First-principles data

isolated W adatom on Cu(111) whose top layer contains Mo at a fraction of 1/4
functional: RPBE
remark: the same calculation in r2SCAN+rVV10 missed its lab check on metal adatoms; a lower site may have been missed; the adatom is metastable, as it's lower once it enters or rearranges the surface; the adatom is partly embedded, or the surface buckles under it; the added element's arrangement is assumed
E_ads (vs. isolated atom, negative = bound): -4.813 eV